First-principles data

Formula  System  Functional  Remark  Thermochemical reaction threshold ΔE(0 K) [eV]
electron-attachment-induced cleavage of vapor-phase ZrClBr3 into neutral ZrBr3 and the atomic chlorine anion  -  r2SCAN-D4//ωB97X-D3(BJ)  not checked against measurements  1.36
F⁻ + ZrF2Cl⁺ ion-pair channel of gas-phase ZrF3Cl under electron impact  -  B2GP-PLYP-D3(BJ)//ωB97X-D3(BJ)  not checked against measurements  11.21
dissociative ionization of gas-phase SeOBr by electron impact to give SeO⁺ + Br + 2e⁻  -  PBE0-D3(BJ)//ωB97X-D3(BJ)  not checked against measurements  12.05
gas-phase dissociative ionization e⁻ + La(iPr-fmd) → La + iPr-fmd⁺ (rearranged) + 2 e⁻  iPr-fmd: N,N'-diisopropylformamidinato  r2SCAN-D4//ωB97X-D3(BJ)  not checked against measurements; a ground state's spin is unsure; an atom's spin-orbit lowering may be too small  9.73
Cl⁻ + Ga(NH2)2⁺ ion-pair channel of gas-phase GaCl(NH2)2 under electron impact  -  ωB97M-V//ωB97X-D3(BJ)  not checked against measurements  7.57
gas-phase dissociative electron attachment e⁻ + disilazane → SiH3NHSiH2 + H⁻  -  ωB97M-V//ωB97X-D3(BJ)  not checked against measurements  3.13
gas-phase dissociative ionization e⁻ + ZrCp(OH) → ZrCp⁺ + OH + 2 e⁻  -  PBE0-D3(BJ)//ωB97X-D3(BJ)  not checked against measurements  10.92
gas-phase DEA channel BO(OH) + e⁻ → BO⁻ + OH  -  r2SCAN-D4//ωB97X-D3(BJ)  not checked against measurements  3.61
the gas-phase dissociative electron attachment e⁻ + 1,3-C4H6 → CH2CHCHCH + H⁻  parent molecule: 1,3-butadiene  r2SCAN-D4//ωB97X-D3(BJ)  not checked against measurements  3.86
the gas-phase dissociative ionization e⁻ + SnMeBr2 → SnMeBr + Br⁺ + 2 e⁻  -  B2GP-PLYP-D3(BJ)//ωB97X-D3(BJ)  not checked against measurements  13.64
the gas-phase dissociative ionization e⁻ + TiF2Cl2 → TiFCl2⁺ + F + 2 e⁻  -  CCSD(T)//ωB97X-D3(BJ)  not checked against measurements; some of this molecule's thresholds have a large triples correction  14.66
gas-phase ion-pair formation e⁻ + B(NHMe)3 → B(NHMe)2⁺ + NHMe⁻ + e⁻  -  CCSD(T)//ωB97X-D3(BJ)  not checked against measurements  10.00
electron-attachment-induced cleavage of vapor-phase BBrI2 into neutral BI2 and the atomic bromine anion  -  B2GP-PLYP-D3(BJ)//ωB97X-D3(BJ)  not checked against measurements  0.90
gas-phase dissociative electron attachment e⁻ + Se(NMe2) → Se⁻ + NMe2  -  CCSD(T)//ωB97X-D3(BJ)  not checked against measurements  0.49
gas-phase dissociative electron attachment e⁻ + Ga(acac)2 → Ga(acac) + acac⁻  acac: acetylacetonato  r2SCAN-D4//ωB97X-D3(BJ)  not checked against measurements  -0.51
dipolar dissociation (DD) channel e⁻ + MoCl3(NH2) → [NH2]⁻ + [MoCl3]⁺ + e⁻ (gas phase)  -  r2SCAN-D4//ωB97X-D3(BJ)  not checked against measurements  11.36
gas-phase dissociative ionization e⁻ + AlCl(OtBu) → AlCl + OtBu⁺ (rearranged) + 2 e⁻  -  ωB97M-V//ωB97X-D3(BJ)  not checked against measurements; unsure, as CCSD(T) disagrees  8.53
gas-phase dissociative ionization e⁻ + B(OMe)3 → B(OMe)2⁺ + OCH3 + 2 e⁻  -  ωB97M-V//ωB97X-D3(BJ)  not checked against measurements  11.66
gas-phase dissociative ionization e⁻ + FeCp(NH2) → FeCp⁺ + NH2 + 2 e⁻  -  ωB97M-V//ωB97X-D3(BJ)  not checked against measurements  10.27
the gas-phase dissociative ionization e⁻ + AlMe2I → AlMe2⁺ + I + 2 e⁻  -  r2SCAN-D4//ωB97X-D3(BJ)  not checked against measurements  9.96
electron-attachment-induced fragmentation of vapor-phase AsH2Br into AsH2⁻ and neutral Br  -  ωB97M-V//ωB97X-D3(BJ)  not checked against measurements  1.33
gas-phase dissociative ionization e⁻ + PdH(acac) → PdH⁺ + acac + 2 e⁻  acac: acetylacetonato  B2GP-PLYP-D3(BJ)//ωB97X-D3(BJ)  not checked against measurements  11.32
gas-phase ion-pair formation e⁻ + ZrCl(OMe)3 → ZrCl(OMe)2⁺ + OCH3⁻ + e⁻  -  ωB97M-V//ωB97X-D3(BJ)  not checked against measurements  9.87
gas-phase dissociative electron attachment e⁻ + GeCl3(OEt) → GeCl3 + OEt⁻  -  ωB97M-V//ωB97X-D3(BJ)  not checked against measurements  2.03
gas-phase DEA channel SiCl(NCO) + e⁻ → SiCl⁻ + NCO  -  B2GP-PLYP-D3(BJ)//ωB97X-D3(BJ)  not checked against measurements  3.65
the gas-phase dissociative electron attachment e⁻ + SbCl2(NCO) → SbCl2⁻ + NCO  -  r2SCAN-D4//ωB97X-D3(BJ)  not checked against measurements; a ground state's spin is unsure  1.52
gas-phase dissociative ionization e⁻ + CuCp(C2Me2) → CuCp + MeC≡CMe⁺ + 2 e⁻  C2Me2: 2-butyne  r2SCAN-D4//ωB97X-D3(BJ)  not checked against measurements  11.12
gas-phase dissociative ionization e⁻ + nBu → nPr + CH2⁺ + 2 e⁻  parent molecule: butyl radical  r2SCAN-D4//ωB97X-D3(BJ)  not checked against measurements  14.55
gas-phase DEA channel GaH2(OH) + e⁻ → GaH2⁻ + OH  -  ωB97M-V//ωB97X-D3(BJ)  not checked against measurements  3.38
dissociative electron ionisation of isolated FeI2(CO) (products: FeI2, CO⁺, 2 e⁻)  -  r2SCAN-D4//ωB97X-D3(BJ)  not checked against measurements  14.71
dissociative ionization of gas-phase GaHFCl by electron impact to give GaHF⁺ + Cl + 2e⁻  -  r2SCAN-D4//ωB97X-D3(BJ)  not checked against measurements  12.38
gas-phase ion-pair formation e⁻ + SiI(NMe2) → SiI⁺ + NMe2⁻ + e⁻  -  B2GP-PLYP-D3(BJ)//ωB97X-D3(BJ)  not checked against measurements  10.62